Calculated properties

VAg6Al2 (space group I4/mmm); r2SCAN; ρ: 8.49 g/cm^3; ΔE vs. competing phases: 35 meV atom⁻¹; E_coh: 3.30 eV atom⁻¹; total DOS at the Fermi energy: 0.26 per eV per atom
Cs3Na2Ti8O18 (space group Cm); r2SCAN; ρ: 4.06 g/cm^3; ΔE vs. competing phases: 39 meV atom⁻¹; E_coh: 5.98 eV atom⁻¹; total DOS at the Fermi energy: 0.20 per eV per atom
ZrTaC2 (space group R-3m); r2SCAN; ρ: 10.26 g/cm^3; ΔE vs. competing phases: -18 meV atom⁻¹; E_coh: 8.09 eV atom⁻¹; total DOS at the Fermi energy: 0.27 per eV per atom
ScTiO (space group P4/nmm); r2SCAN; ρ: 4.51 g/cm^3; ΔE vs. competing phases: 29 meV atom⁻¹; E_coh: 5.97 eV atom⁻¹; total DOS at the Fermi energy: 0.61 per eV per atom
Sr2Y2HfCO2N2 (space group I4/mmm); r2SCAN; ρ: 6.62 g/cm^3; ΔE vs. competing phases: 113 meV atom⁻¹; E_coh: 6.18 eV atom⁻¹; total DOS at the Fermi energy: 0.03 per eV per atom
Fe2Co4ZnAl (space group P4/mmm); r2SCAN; ρ: 8.03 g/cm^3; ΔE vs. competing phases: 51 meV atom⁻¹; E_coh: 4.38 eV atom⁻¹; total DOS at the Fermi energy: 0.65 per eV per atom
Ba4Ti6O13N (space group Fmm2); r2SCAN; ρ: 5.70 g/cm^3; ΔE vs. competing phases: 13 meV atom⁻¹; E_coh: 6.47 eV atom⁻¹; total DOS at the Fermi energy: 0.09 per eV per atom
La3Pd4Ge4 (space group Immm); r2SCAN+rVV10; ρ: 8.10 g/cm^3; ΔE vs. competing phases: 0 meV atom⁻¹; E_coh: 5.22 eV atom⁻¹; total DOS at the Fermi energy: 0.63 per eV per atom
yttrium metaborate (space group C2/c); r2SCAN; ρ: 3.71 g/cm^3; ΔE vs. competing phases: 71 meV atom⁻¹; E_coh: 6.87 eV atom⁻¹
TaO2I (space group Cmcm); r2SCAN; ρ: 7.15 g/cm^3; ΔE vs. competing phases: -17 meV atom⁻¹; E_coh: 6.07 eV atom⁻¹
Zn3Al2Sn3N8 (space group Pc); r2SCAN+rVV10; ρ: 5.95 g/cm^3; ΔE vs. competing phases: 17 meV atom⁻¹; E_coh: 4.35 eV atom⁻¹
TcSi15N32 (space group R-3); PBE0; ρ: 4.54 g/cm^3